{"compound": "Ag3InSc2Se6", "space_group": "C2/m", "method": "DFT-r2SCAN", "mh* (harmonic average over directions) [mₑ]": 0.452, "mixing energy relative to AgScSe2 and AgInSe2 in the R-3m structure [meV atom⁻¹]": 16.57}
{"compound": "epsilon-NTa", "space_group": "P-62m", "measured": "NTa (hexagonal): formation enthalpy -1.3 eV/atom (298 K)", "method": "PET-OMat-S (machine-learned potential)", "E_f [eV/atom]": -1.19}